Simulation summary

SevenNet-l3i5+D3(BJ) (machine-learned potential) run on triclinic TiHfSi₂N₄O₂ (space group P1) finished: volume = 13.4 A^3/atom
DFT-LDA run on Mg4SSeTe2 (space group Pmm2) finished: volume = 28.3 A^3/atom